OFR2 gives Cl_{Se} in orthorhombic TaW3S6Se2 (Pmm2, #25) (1 in 4) an average DOS within approximately ±0.4 eV of the Fermi level of 0.168 states/eV per atom. DFT (r2SCAN) predicts that neutral Ru_{Rh} (site 2 of 2) in tetragonal Ru2Rh3CoAl6 (I4/mmm, #139) (24-atom cell) has an average DOS within approximately ±0.4 eV of the Fermi level of 0.304 states/eV per atom. TM predicts that neutral V_{Hf} (site 3 of 3) in rhombohedral Hf3ZrC2N2 (R3m, #160) (32-atom cell) has an average DOS within approximately ±0.4 eV of the Fermi level of 0.172 states/eV per atom. DFT (LDA) predicts that orthorhombic CaAg2 (Imma, #74) has an average DOS within approximately ±0.4 eV of the Fermi level of 0.413 states/eV per atom. GAM gives rhombohedral Hf5ZrVN7 (R3m, #160) (remark: not the ground state; doubtful) an average DOS within approximately ±0.4 eV of the Fermi level of 0.422 states/eV per atom. DFT-PBEsol predicts that tetragonal Ta2Pt9Al (P4/mmm, #123) has an average DOS within approximately ±0.4 eV of the Fermi level of 0.643 states/eV per atom. r²SCAN+rVV10 gives a neutral Rb vacancy (8-fold site) in Rb3PtO4 (I4/mmm) (32-atom cell) an average DOS within approximately ±0.4 eV of the Fermi level of 0.965 states/eV per atom. hybrid DFT (HSE06) predicts that Mo substituting for V in VRh3 (Pm-3m) (1 in 8) has an average DOS within approximately ±0.4 eV of the Fermi level of 0.429 states/eV per atom. DFT-PBEsol predicts that a neutral Fe-on-Hf antisite in Hf2MoFe3 (R-3m) (24-atom cell) (remark: not the ground state) has an average DOS within approximately ±0.4 eV of the Fermi level of 1.079 states/eV per atom, a spin polarisation in the vicinity of the Fermi level of -24.25 %, a total spin moment per cell of 10.34 μ_B and a maximum local spin moment of 2.554 μ_B. optB88-vdW gives Ni_{Pd} in Heusler ScPd2In (Fm-3m, #225) (1 in 16) an average DOS within approximately ±0.4 eV of the Fermi level of 0.552 states/eV per atom. hybrid DFT (HSE06) gives ZnMnAsO (P4/nmm) (remark: doubtful) an average DOS within approximately ±0.4 eV of the Fermi level of 0.231 states/eV per atom. DFT-PBEsol gives neutral V_{Ga} in tetragonal CrCo2GaC (P4/mmm, #123) (30-atom cell) an average DOS within approximately ±0.4 eV of the Fermi level of 0.816 states/eV per atom, a spin polarisation in the vicinity of the Fermi level of -11.02 %, a total spin moment per cell of 18.79 μ_B and a maximum local spin moment of 1.515 μ_B.